Calculated properties

In-Ga-Zn oxide (amorphous, 1:1:2 metal atomic ratio), O atom (neighbours Ga at 1.91 Å (which has 4 O), Zn at 1.93 Å (3 O), Zn at 2.17 Å (4 O), In at 2.58 Å (6 O); 2.42 Å from the defect) at interstitial H (charge 0; as H on metal; nearest metals Zn at 1.8 Å, Zn at 1.8 Å, Ga at 2.5 Å, Zn at 2.9 Å and Zn at 3.0 Å)
functional: LAK on r2SCAN geometries
remark: a learned potential made the glass; the structure isn't a minimum in HSE06; this form is never the stable one in HSE06
¹⁷O isotropic hyperfine coupling constant: -37.0 MHz
¹⁷O hyperfine principal value (smallest in magnitude): -19.5 MHz
principal ¹⁷O hyperfine coupling constant of intermediate magnitude: -19.8 MHz
principal ¹⁷O hyperfine coupling constant of largest magnitude: -71.8 MHz